DFT results

[r2SCAN+U] rhombohedral Ca3Fe2(SeO3)6 (R-3c, rhombohedral): magnetic moment per atom = 0.00 μ_B/atom